Task: estimate the r2SCAN result for trigonal CaMgPt2Al2 intermetallic (space group P-3m1).
Answer: g(EF) 0.41 per eV per atom

Q: What does r2SCAN give for YGa4 (space group P21/m)?
A: The g(EF) is 0.23 per eV per atom.

Task: estimate the r2SCAN result for monoclinic potassium titanium sulfide KTi5S8 (space group C2/m).
Answer: g(EF) 0.35 per eV per atom

Q: What does r2SCAN give for tetragonal Pd5Pt4Ga4 intermetallic (space group I4/m)?
A: The g(EF) is 0.36 per eV per atom.